Simulation summary

C substituting for O, with H added, near the a-HfO2/a-InGaZnO4 interface (1.0 Å from interface 2 on the amorphous InGaZnO4 side) was studied in HISS (remark: one site in one model; the passivant doesn't stay bonded at the defect; includes a wider rearrangement of the stack; an unsure charge correction; not checked against measurements), where its binding energy of H relative to a free H atom (positive if bound), Fermi level at the CBM of amorphous InGaZnO4 equals 2.87 eV. C on O's site with added H near the interface of amorphous Al2O3 on amorphous InGa3Zn2O8 (5.9 Å into the amorphous InGa3Zn2O8 from interface 1) was studied in r2SCAN (remark: one site in one model; includes a wider rearrangement of the stack; an unsure charge correction; the passivant doesn't stay bonded at the defect; its depth differs with its charge; not checked against measurements), where its Eb(H) at EF = EV of a-InGa3Zn2O8 (vs. free H atom, Eb > 0 means bound) equals 4.39 eV, its dissociation energy for release of a free H atom, EF at midgap of a-InGa3Zn2O8 equals 3.54 eV and its binding energy of H relative to a free H atom (positive if bound), Fermi level at the CBM of amorphous InGa3Zn2O8 equals 2.68 eV.